Computed values

BaGa2GeTe5 (P-1)
functional: r2SCAN+rVV10
mass density: 5.29 g cm⁻³
signed distance to the hull of all other phases (positive above): 31 meV per atom
cohesive energy Ec: 3.47 eV atom⁻¹
DOS at the Fermi level: 0.02 per eV per atom

Tm2GeTe4 (#1)
functional: r2SCAN+rVV10
mass density: 6.96 g cm⁻³
signed distance to the hull of all other phases (positive above): 19 meV per atom

Al2Ti3O5 (#2)
functional: r2SCAN+U
mass density: 4.30 g cm⁻³
signed distance to the hull of all other phases (positive above): 92 meV per atom
DOS at the Fermi level: 0.07 per eV per atom

ErRu3O9 (#166)
functional: r2SCAN meta-GGA
mass density: 6.26 g cm⁻³

Ag2SiO5 (P-1)
functional: r2SCAN meta-GGA
mass density: 4.71 g cm⁻³
signed distance to the hull of all other phases (positive above): 51 meV per atom
cohesive energy Ec: 4.24 eV atom⁻¹
DOS at the Fermi level: 0.16 per eV per atom

CaPbMn2O6 (#26)
functional: r2SCAN+U
mass density: 6.81 g cm⁻³
signed distance to the hull of all other phases (positive above): 93 meV per atom
DOS at the Fermi level: 0.20 per eV per atom

V5O12 (P21/c)
functional: r2SCAN+U
mass density: 2.97 g cm⁻³
signed distance to the hull of all other phases (positive above): 28 meV per atom

Ba3IrO5 (#15)
functional: r2SCAN meta-GGA
mass density: 7.47 g cm⁻³
signed distance to the hull of all other phases (positive above): 3 meV per atom
cohesive energy Ec: 5.34 eV atom⁻¹

MgSiF6 (Pn-3)
functional: r2SCAN meta-GGA
mass density: 2.99 g cm⁻³
signed distance to the hull of all other phases (positive above): -57 meV per atom
cohesive energy Ec: 5.06 eV atom⁻¹

Sc3Ni20P6 (Fm-3m)
functional: r2SCAN meta-GGA
mass density: 7.36 g cm⁻³
signed distance to the hull of all other phases (positive above): 11 meV per atom
cohesive energy Ec: 4.94 eV atom⁻¹
DOS at the Fermi level: 0.41 per eV per atom

HfMnSn2 (P21)
functional: r2SCAN meta-GGA
mass density: 9.28 g cm⁻³
signed distance to the hull of all other phases (positive above): 91 meV per atom
cohesive energy Ec: 4.16 eV atom⁻¹
DOS at the Fermi level: 0.43 per eV per atom

Ti8VCr3Sn4 (#215)
functional: r2SCAN meta-GGA
mass density: 6.38 g cm⁻³
cohesive energy Ec: 4.38 eV atom⁻¹
DOS at the Fermi level: 0.415 per eV per atom

SrLa2CoO6 (#14)
functional: r2SCAN+U
mass density: 6.28 g cm⁻³
signed distance to the hull of all other phases (positive above): 121 meV per atom

gamma-CuBr (F-43m)
functional: r2SCAN meta-GGA
mass density: 5.28 g cm⁻³
signed distance to the hull of all other phases (positive above): 48 meV per atom
cohesive energy Ec: 2.94 eV atom⁻¹
measured: density = 5.132 g/cm³ (γ, 289 K, pycnometry), cohesive energy = 557 kJ/mol, or 2.89 eV per atom (heats of formation)

MnFe2B4 (#71)
functional: r2SCAN meta-GGA
mass density: 6.28 g cm⁻³
signed distance to the hull of all other phases (positive above): 29 meV per atom
cohesive energy Ec: 5.59 eV atom⁻¹
DOS at the Fermi level: 0.25 per eV per atom

Y2TiO5 (P21/m)
functional: r2SCAN+rVV10
mass density: 4.80 g cm⁻³
cohesive energy Ec: 7.26 eV atom⁻¹

Fe2Al5Ge3 (#8)
functional: r2SCAN meta-GGA
mass density: 4.67 g cm⁻³
signed distance to the hull of all other phases (positive above): 198 meV per atom
cohesive energy Ec: 3.86 eV atom⁻¹
DOS at the Fermi level: 0.32 per eV per atom

NbTe5 (#63)
functional: r2SCAN+rVV10
mass density: 6.27 g cm⁻³
signed distance to the hull of all other phases (positive above): 62 meV per atom
cohesive energy Ec: 3.47 eV atom⁻¹
DOS at the Fermi level: 0.40 per eV per atom

Ru3S (P4/nmm)
functional: r2SCAN+rVV10
mass density: 8.76 g cm⁻³
cohesive energy Ec: 5.85 eV atom⁻¹
DOS at the Fermi level: 0.565 per eV per atom

NaFeGe (Pmmn)
functional: r2SCAN meta-GGA
mass density: 4.35 g cm⁻³
signed distance to the hull of all other phases (positive above): 114 meV per atom
cohesive energy Ec: 3.24 eV atom⁻¹
DOS at the Fermi level: 0.32 per eV per atom

Hf2TaC2N (#164)
functional: r2SCAN meta-GGA
mass density: 13.60 g cm⁻³
signed distance to the hull of all other phases (positive above): -15 meV per atom
cohesive energy Ec: 8.07 eV atom⁻¹
DOS at the Fermi level: 0.23 per eV per atom

layered LiTiO2
functional: r2SCAN meta-GGA
mass density: 3.95 g cm⁻³
signed distance to the hull of all other phases (positive above): 35 meV per atom
cohesive energy Ec: 5.82 eV atom⁻¹
DOS at the Fermi level: 0.26 per eV per atom
measured: LiTiO2 (Fm-3m): density = 3.8 g/cm³ (powder, cubic, disordered Li and Ti)

LiLa4AlTiO10 (#36)
functional: r2SCAN meta-GGA
mass density: 6.33 g cm⁻³
signed distance to the hull of all other phases (positive above): 27 meV per atom
cohesive energy Ec: 6.67 eV atom⁻¹

Fe2AlVO6 (R3)
functional: r2SCAN+U
mass density: 4.86 g cm⁻³
signed distance to the hull of all other phases (positive above): 30 meV per atom